{"compound": "fluorinated monoclinic HfO2(-111) with 18.3 F per nm², after 2.3 exchanges per nm² of O for 2 F", "system": "one impact of a neutral 25 eV Ar atom, incident along the normal, on a line that passes 1.32 Å from F 1.0 Å above the top and 0.56 Å from Hf 0.5 Å below the top, slab at 0 K", "method": "r²SCAN molecular dynamics", "remark": "the total energy wasn't well conserved; one trajectory, not a mean", "largest kinetic energy acquired by a recoiling O atom of the target [eV]": 0.57, "largest kinetic energy acquired by a recoiling Hf atom of the target [eV]": 3.86, "largest kinetic energy acquired by a recoiling F atom of the target [eV]": 5.66}